When Zn3BeO4 (I-42m, No. 121) is calculated with r2SCAN, the 3d orbital population per Zn atom (occupied states) is 9.9, the centre of gravity of the occupied Zn 3d states with respect to the top of the valence band is -4.53 eV, the 2p orbital population per O atom (occupied states) is 5.3 and the centre of gravity of the occupied O 2p states with respect to the top of the valence band is -2.96 eV.

We ran r2SCAN on Y2RhIrGa2 (Pmc21) and found that its single-crystal elastic constant C44 is 36.8 GPa, its single-crystal elastic constant C55 is 48.8 GPa and its single-crystal elastic constant C66 is 45.5 GPa.

When Y2PtGe2 (C2/m) is calculated with r2SCAN, the 4p orbital population per Ge atom (occupied states) is 3.0 and the occupied Ge 4p band centre relative to EF is -3.21 eV.

We ran r2SCAN shifted to the HSE06 gap on CaLaAl3O7 (P21, No. 4) and found that its photon energy at which the direct absorption coefficient reaches 1 μm⁻¹ is 6.22 eV, its calculated E_onset − Eg is 0.22 eV, its photon energy at which the direct absorption coefficient reaches 10 μm⁻¹ is 6.93 eV, its direct optical absorption coefficient α at λ = 589 nm is 0.00 per μm and its ideal PCE at 0.5 μm absorber thickness (direct transitions only) is 0.0 %.

When Y2Pt4ZnAl3 (P-4m2, No. 115) is calculated with r2SCAN, the electric field gradient Vzz at Y is 5.26 ×10²¹ V/m², the asymmetry parameter of the electric field gradient at Y is 0.08, the electric field gradient Vzz at Zn is -1.76 ×10²¹ V/m², the asymmetry parameter of the electric field gradient at Zn is 0.00, the unsigned quadrupole coupling constant (QCC) of Zn is 5.18 MHz and the highest ν_NQR(Zn) is 1.55 MHz.

We ran r2SCAN on Sc3O (P63/mcm) and found that its elastic shear modulus is 55.0 GPa, its Young's modulus (Y) is 136 GPa, its Poisson's ratio ν is 0.24, its volumetric mass density is 3.42 g/cm3, its bulk modulus is 86.6 GPa and its universal anisotropy is 0.23.

When CsRbAu2 (Amm2) is calculated with r2SCAN, the electric field gradient Vzz at Cs is -3.45 ×10²¹ V/m², the asymmetry parameter of the electric field gradient at Cs is 0.63, the unsigned quadrupole coupling constant (QCC) of Cs is 0.286 MHz, the highest ν_NQR(Cs) is 0.059 MHz, the electric field gradient Vzz at Rb is -2.37 ×10²¹ V/m² and the asymmetry parameter of the electric field gradient at Rb is 0.04.

When Li2BiNpSe4 (P2/m) is calculated with r2SCAN, the electron effective mass m* is 0.37 mₑ.